{"compound": "KCaScF6", "space_group": "No. 174", "method": "r²SCAN", "bulk modulus B [GPa]": 91}
{"compound": "ZrVAl2", "space_group": "No. 123", "method": "HSE06", "bulk modulus B [GPa]": 128}
{"compound": "InGa2Al2As5", "space_group": "No. 44", "method": "r²SCAN", "bulk modulus B [GPa]": 71}
{"compound": "Ti6Cu2RuZn3", "space_group": "No. 65", "method": "PBEsol", "bulk modulus B [GPa]": 145}
{"compound": "Sb3InSe2S2Te2", "space_group": "No. 8", "method": "PET-OMat-S+D3(BJ) (machine-learned potential)", "bulk modulus B [GPa]": 36}
{"compound": "Sc3ZnN", "space_group": "No. 221", "method": "HSE06", "bulk modulus B [GPa]": 114}
{"compound": "Pt3Cd", "space_group": "No. 123", "method": "PBEsol", "bulk modulus B [GPa]": 219}
{"compound": "SrPbSO6", "space_group": "No. 149", "method": "PBEsol", "bulk modulus B [GPa]": 98}
{"compound": "Ga3AlP3Sb", "space_group": "No. 160", "method": "PBEsol", "bulk modulus B [GPa]": 74}
{"compound": "CsMgSb", "space_group": "No. 129", "method": "LDA", "bulk modulus B [GPa]": 25}
{"compound": "Ba2CaAl2As4", "space_group": "No. 12", "method": "r²SCAN", "bulk modulus B [GPa]": 45}
{"compound": "Mg4Pt3AuAlGa", "space_group": "P1", "method": "PET-OMat-S (machine-learned potential)", "bulk modulus B [GPa]": 92}
{"compound": "In2Al4AsPSb4", "space_group": "No. 8", "method": "PBEsol", "bulk modulus B [GPa]": 54}
{"compound": "Fe2GaB2", "space_group": "Cmmm", "method": "PBEsol", "bulk modulus B [GPa]": 224}
{"compound": "GaAlNP", "space_group": "P3m1", "method": "MACE-MPA-0+D3(BJ) (machine-learned potential)", "bulk modulus B [GPa]": 93}
{"compound": "Mn2InAl", "space_group": "No. 123", "method": "PET-OMat-S (machine-learned potential)", "bulk modulus B [GPa]": 93}
{"compound": "WMoRhPt", "space_group": "No. 47", "method": "PET-OMAD-S (machine-learned potential)", "bulk modulus B [GPa]": 282}
{"compound": "As2ZrO5", "space_group": "No. 36", "method": "SevenNet-0 (machine-learned potential)", "bulk modulus B [GPa]": 27}
{"compound": "Al4GaNAs4", "space_group": "I-4", "method": "PET-OMAD-S (machine-learned potential)", "bulk modulus B [GPa]": 84}
{"compound": "K2AuLiS2", "space_group": "No. 12", "method": "SevenNet-l3i5 (machine-learned potential)", "bulk modulus B [GPa]": 14}
{"compound": "CdHg4S2Se3", "space_group": "No. 160", "method": "PBEsol", "bulk modulus B [GPa]": 55}
{"compound": "La2NiAg", "space_group": "No. 160", "method": "PBEsol", "bulk modulus B [GPa]": 53}
{"compound": "CaSrF2", "space_group": "No. 166", "method": "PBEsol", "bulk modulus B [GPa]": 43}
{"compound": "Ba2Mg2As2O", "space_group": "No. 194", "method": "PBEsol", "bulk modulus B [GPa]": 52}
{"compound": "Zn5SeTe4", "space_group": "No. 119", "method": "PBEsol", "bulk modulus B [GPa]": 53}
{"compound": "SrZnWO5", "space_group": "No. 15", "method": "PET-OMat-S (machine-learned potential)", "bulk modulus B [GPa]": 94}
{"compound": "MgNa2SnSSe3", "space_group": "No. 8", "method": "PBEsol", "bulk modulus B [GPa]": 31}
{"compound": "SnZn3TeSe3", "space_group": "Pm", "method": "PBEsol", "bulk modulus B [GPa]": 44}
{"compound": "PdPt3S4", "space_group": "No. 69", "method": "r²SCAN", "bulk modulus B [GPa]": 135}
{"compound": "B4PAsSb2", "space_group": "No. 25", "method": "PBEsol", "bulk modulus B [GPa]": 126}
{"compound": "CsRbZn2P2", "space_group": "No. 164", "method": "PBEsol", "bulk modulus B [GPa]": 40}
{"compound": "Ca3ZnO4", "space_group": "Pm", "method": "rigid-ion Morse (force field)", "bulk modulus B [GPa]": 89}